Within TM, trigonal Ag<sub>2</sub>CaS<sub>2</sub> (11-20) (space group P-3m1) (film 4.1 angstroms in thickness) (remark: doubtful: it includes the strain energy of another functional's geometry) is found to have a γ<sub>surf</sub> of 0.69 J/m^2. triclinic Au<sub>2</sub>Bi<sub>2</sub>Ge (001) (space group P-1) (film 9.0 angstroms in thickness) was studied in HSE06 (remark: doubtful: it includes the strain energy of another functional's geometry), where its γ<sub>surf</sub> equals 0.46 J/m^2.